crystal & case & method & remark & thermodynamic charge transition level ε(+3/+1) referenced to the In$_{0.5}$Ga$_{0.5}$As valence band maximum [eV] & (+3/+1) charge transition level below the CBM of In$_{0.5}$Ga$_{0.5}$As [eV] & trap energy E$_{T}$ − E$_{V}$ for the +3/+1 transition, with respect to the a-Al$_{2}$O$_{3}$ valence band [eV] & trap level (+3/+1) below E$_{C}$ of a-Al$_{2}$O$_{3}$ [eV] & thermodynamic charge transition level ε(+2/+1) referenced to the In$_{0.5}$Ga$_{0.5}$As valence band maximum [eV] & (+2/+1) charge transition level below the CBM of In$_{0.5}$Ga$_{0.5}$As [eV] \\
\hline
an As vacancy near the interface of Al2O3 on cation-terminated In0.5Ga0.5As(001) & 2.0 Å into the In0.5Ga0.5As from interface 1, the upper cation-terminated (001) face of In0.5Ga0.5As against Al2O3, at a site bonded to 2 Ga + 2 In & HSE06 & one site in one model; one charge is only metastable; includes a wider rearrangement of the stack; this method missed its lab check & -0.44 & 0.96 & 1.93 & 3.50 & -1.09 & 1.61 \\